First-principles data

NiFe(11-20) (space group #166), 8.8 Å thin film by PBE → work function φ 4.29 eV
NaHg2 (space group P6/mmm), (10-10) surface, 4.5 Å film by PBE (remark: doubtful) → electronic density of states near the Fermi level (within about 0.2 eV) 0.298 states/eV per atom
inverse spinel MgGa2O4 (space group Imma), In substituting for Ga (6-fold site), 1 in 8 by PBEsol → substitution energy 1.27 eV
CdMg2Zn2O5 (space group Cm) by PBE+D4 → electron effective mass 0.22 m_e
SnSi3O8 (space group Immm), neutral Si vacancy (site 1 of 2), 48-atom cell by PBEsol (remark: doubtful: the moment doesn't fit the electron count, so bands are partly filled on this k-mesh) → total magnetic moment per cell 2.888 μ_B, max. atomic spin moment m_s 0.334 μ_B
CdZn4S5 (space group R3m), (11-20) surface, 7.7 Å film by PBEsol → mean nearest-neighbor separation 2.289 Å, slab thickness between the outermost nuclei 6.594 Å, minimum interatomic distance 2.238 Å
SrPt2 (space group #227), neutral V_Sr center, 24-atom simulation cell by r2SCAN → avg. 1NN radial relaxation around the defect (+ outward, − inward) -0.045 Å, largest host-atom relaxation distance 0.341 Å
HfZr5N6 (space group #12), F_N center (next to 2 Hf and 4 Zr), dopant: F, 16.7% by r²SCAN+SOC → electronic density of states near the Fermi level (within about 0.4 eV) 0.357 states/eV per atom
In3P2As (space group #119) by PET-OMat-S (machine-learned potential) → mean atomic volume 27.5 Å3/atom
WMo2(001) (space group #69), 6.6 Å thin film by PBEsol → calculated E_gap 0.00 eV
PbSnSSe(11-20) (space group #160), 12.6 Å thin film by PBEsol → surface formation energy 0.29 J/m²
Al4BAs5 (space group #44) by SevenNet-0 (machine-learned potential) → bulk modulus B_0 71 GPa
Lu3Pt2NiBi3(010) (space group #44), 20.6 Å thin film by PBEsol → calculated E_gap 0.00 eV
MgZn3O4(010) (space group #38), 7.9 Å thin film by PBE → surface formation energy 2.53 J/m²
Na3LiNb4O12 (space group #146) by PBEsol → mean atomic volume 11.7 Å3/atom
Cs2MnTe2 (space group #15), neutral V_Te center, 30-atom host supercell, chemical potentials taken from the elemental phases by PET-OMat-S (machine-learned potential) → formation energy 3.37 eV
K2ReI4Cl2 (space group #139) by PBE → heat of formation -0.95 eV atom⁻¹
ferroelectric lithium tantalate(11-20) (space group #161), 7.7 Å thin film by PBEsol → IP 7.04 eV
SrAlGe, (11-20) slab, approximately 11 Å thick, indexed in the ordered unit cell, with Ga on the outermost Al sites by PBEsol → mean nearest-neighbor separation 2.767 Å, vertical height h between the lowest and highest atoms 8.962 Å, substituent–host NN distance in the slab 2.503 Å
Cd2ZnS3 (space group #44), neutral Cd_Zn center, 30-atom host supercell, chemical potentials taken from the elemental phases by r²SCAN+D4 (remark: doubtful: it includes the strain energy of another functional's geometry) → formation energy 0.32 eV
Bi2Sb2S3Te3, sheet by PBE (remark: doubtful) → IP 6.05 eV
Si2CN4 (space group #41), neutral V_Si center, 28-atom host supercell, chemical potentials taken from the elemental phases by MACE-MPA-0 (machine-learned potential) → formation energy 10.24 eV
Ta2ZnS4 (space group #164) by r2SCAN → calculated E_gap 0.00 eV
K2MgH2F2(001) (space group #139), 13.3 Å thin film by PBEsol → slab thickness between the outermost nuclei 10.68 Å, minimum interatomic distance 1.995 Å
gallium(II) selenide, neutral V_Se center in a sheet, in the selenium-rich limit, using a cell of 36 atoms by PBEsol → formation energy 2.79 eV
Zr2SiGe(010) (space group #11), 7.7 Å thin film by r2SCAN → work function φ 3.52 eV
Cd3S2Se(11-20) (space group #156), 8.5 Å thin film by PBE → EA 4.36 eV
RuFe2 (space group #69) by SevenNet-0 (machine-learned potential) → isotropic shear modulus μ (Hill approximation) 50.86 GPa, VRH Young's modulus 142.0 GPa, Voigt-Reuss-Hill Poisson ratio ν_VRH 0.396, longitudinal acoustic velocity (polycrystalline average) 5.492 km/s, v_t (polycrystal) 2.281 km/s, Debye temperature Θ_D from the average sound velocity 335.1 K
strontium disilicide(11-20) (space group #166), 9.7 Å thin film by PW91 (remark: doubtful: it includes the strain energy of another functional's geometry) → surface formation energy 0.87 J/m²
wurtzite InP (space group P63mc), (10-10) surface, 10.9 Å film by revPBE+D3(BJ) → EA 3.94 eV; vs experimental value: InP (zincblende, F-43m): electron affinity = 4.37 eV
HfTiGe2Si2 (space group F222), (110) surface, 8.7 Å film by PBE → surface formation energy 1.80 J/m²
Al2GaAs3 (space group #119) by HSE06 → calculated E_gap 2.08 eV